PBE+D3 gives the (11-20) surface of SnPbGe2 (P3m1) (8.9 Å film) an E_vac − E_CBM of 4.30 eV.
revPBE predicts that a neutral Mo vacancy in rutile MoO2 (P42/mnm) (24-atom cell) (remark: doubtful) has a DOS near E_F (about ±0.4 eV) of 0.473 states/eV per atom, a spin polarisation in the vicinity of the Fermi level of 23.24 %, a cell spin magnetic moment of 7.638 μB and a max. atomic spin moment m_s of 1.598 μB.
RPBE gives a (001) film of FeB (about 7 Å thick) a DOS near E_F (about ±0.2 eV) of 0.784 states/eV per atom, a spin polarisation in the vicinity of the Fermi level of -59.00 % and a max. atomic spin moment m_s of 1.706 μB.
DFT (PBE) predicts that CrAu4 (I4/m, tetragonal) has an average volume per atom of 17.6 Å³/atom.
DFT (PBE) predicts that GaBi2AlO6 (R3, rhombohedral) has an average volume per atom of 12.0 Å³/atom.
hybrid DFT (HSE06) predicts that a neutral bismuth antisite on the selenium site (site 2 of 4) in a sheet of BiSb3Se4Te2 (20-site supercell) has a calculated maximum bandgap in the neighbourhood of the Fermi energy of 0.651 eV, a calculated E_gap (HOMO-LUMO) of 0.060 eV, a cell spin magnetic moment of 1 μB and a max. atomic spin moment m_s of 0.157 μB.
DFT (PBEsol) gives a freestanding sheet of In2Ga2SeS3 a calculated band gap of 1.73 eV.
vdW-DF-cx predicts that SrCa3F8 (Pm-3m, cubic) has a calculated maximum bandgap in the neighbourhood of the Fermi energy of 7.168 eV and a calculated E_gap (HOMO-LUMO) of 7.168 eV.
DFT-LDA gives the (11-20) facet of LiBiO3 (R-3c, rhombohedral) (film 10.8 angstroms in thickness) (remark: doubtful: it includes the strain energy of another functional's geometry) an E_surf of 1.39 J/m2.
revPBE predicts that the (001) facet of Ag (film 4.1 angstroms in thickness) has an E_surf of 0.70 J/m2. Experiment gives Ag (Fm-3m) a mean surface energy of 1.14 J/m² (crystal-vapour).
MEAM (force field) gives the (110) facet of MnCoNi2 (Pmmm, orthorhombic) (film 6.1 angstroms in thickness) (remark: not the ground state) an E_surf of 1.59 J/m2.
DFT (PBE) predicts that Sc3InGa2N6 (C2, monoclinic) has a formation energy per atom of -0.84 eV atom⁻¹.
optB88-vdW gives GeZnSnO4 (Imma, orthorhombic) an electron effective mass m* of 0.99 mₑ.
PBE+D3(BJ) gives the (010) facet of InGaAlP3 (Imm2, orthorhombic) (film 5.9 angstroms in thickness) (remark: doubtful: it includes the strain energy of another functional's geometry) an E_surf of 1.03 J/m2.
PET-MAD-S 1.6+D3(BJ) (machine-learned potential) gives a freestanding sheet of InGaS2 (R3m, rhombohedral) (1L) a cleaving energy of 0.31 J/m2.
DFT (PBEsol) gives the (010) facet of Ga2AlAs3 (Imm2, orthorhombic) (film 6.0 angstroms in thickness) an E_vac − E_VBM of 5.25 eV.
DFT (PBEsol) gives an iron-on-vanadium substitution in layered perovskite Sr2VO4 (substitution level 1/5) a DOS near E_F (about ±0.4 eV) of 0.270 states/eV per atom, a spin polarisation in the vicinity of the Fermi level of 74.00 %, a cell spin magnetic moment of 2 μB and a max. atomic spin moment m_s of 0.580 μB.
MACE-MPA-0+D3(BJ) (machine-learned potential) gives a neutral O vacancy in K2CaC2O6 (C2/m) (33-atom cell, from the pure elements) a defect formation energy of 5.38 eV.
DFT (PBE) gives the (10-10) facet of hcp Sc (P63/mmc, hexagonal) (film 11.4 angstroms in thickness) an electron work function of 3.56 eV. Experiment gives Sc (hcp, P63/mmc) a work function of 3.5 eV.
EAM (force field) gives the (0001) surface of TaMo4 (R-3m) (4.6 Å film) an E_surf of 2.68 J/m2.
DFT (PBE) predicts that BaSrHf2O6 (I-42m, tetragonal) (remark: doubtful: it includes the strain energy of another functional's geometry) has a formation energy per atom of -3.37 eV atom⁻¹.
PBE+D3(BJ) gives a neutral W vacancy in MoWSSe3 (P3m1) (24-atom cell, from the pure elements) a defect formation energy of 4.78 eV.
DFT (PBEsol) gives the (110) surface of NiRhCuAl (Pmm2) (8.6 Å film) a DOS near E_F (about ±0.2 eV) of 0.873 states/eV per atom.
hybrid DFT (HSE06) predicts that the (010) facet of TaVO5 (P21/m, monoclinic) (film 9.3 angstroms in thickness) has an E_vac − E_VBM of 7.38 eV.
HSE06@PBE gives Hf3ZrSe8 (C2/m, monoclinic) a calculated minimum direct energy gap of 1.404 eV.
optB88-vdW predicts that a lead-on-niobium substitution (site 1 of 3) in HfTa2Nb3N6 (Pm, monoclinic) (substitution level 1/6) has a DOS near E_F (about ±0.4 eV) of 0.290 states/eV per atom.
DFT (PBE) predicts that an indium-on-germanium substitution (site 1 of 2) in HfZrGe2O8 (I-4, tetragonal) (substitution level 1/4) has a max. atomic spin moment m_s of 0.089 μB.
TPSS predicts that a neutral Rh vacancy in HfRh3 (Pm-3m) (32-atom cell) has a DOS near E_F (about ±0.4 eV) of 0.936 states/eV per atom.
rSCAN predicts that the (100) facet of SnSi5 (I-4m2, tetragonal) (hydrogen-terminated film, 7.9 Å thick) has an E_vac − E_VBM of 4.67 eV.
DFT (r2SCAN) predicts that Au9HgSn2 (C2, monoclinic) has a DOS near E_F (about ±0.4 eV) of 0.283 states/eV per atom.
DFT (r2SCAN) predicts that the (100) facet of NbMo2 (Fmmm, orthorhombic) (film 6.3 angstroms in thickness) (remark: doubtful: it includes the strain energy of another functional's geometry) has an E_surf of 3.39 J/m2.
TPSS gives a neutral B-on-P antisite in wurtzite BP (P63mc) (48-atom cell) a calculated maximum bandgap in the neighbourhood of the Fermi energy of 0.815 eV and a calculated E_gap (HOMO-LUMO) of 0.000 eV. In experiments on undoped BP (F-43m), the band gap is 2.0 eV (298 K).